First-principles data

compound	symmetry	case	functional	remark	result
tetragonal Ir2USi2	P4/nmm	(100) surface, 8.1 Å film	PBEsol	not the ground state	WF 4.47 eV
orthorhombic ordered Sc0.5In0.5N	Pmc21	-	PBEsol	-	volume 14.8 A^3/atom
monoclinic IrSi (iridium monosilicide)	P21/c	(010) surface, 11.4 Å film	BEEF-vdW	-	density of states N(E) averaged over approximately EF ± 0.2 eV 0.302 states/eV per atom
orthorhombic CuNiSc	Cmcm	(100) surface, 5.9 Å film	PBEsol	-	WF 4.06 eV